DFT results

Calculations on Sr-substituted polar orthorhombic Hf0.5Zr0.5O2 with Sr on 3.12% of cation sites and 1.56% of the O sites vacant to compensate it ((001) film at -3% biaxial strain, one quasi-random Zr16Hf15SrO63 cell, uniform polarization reversal with oxygen crossing the cation planes, through Pbcm) with HSE06 on r2SCAN+rVV10 geometries yield a computed band-gap energy (at the transition state) of 5.05 eV.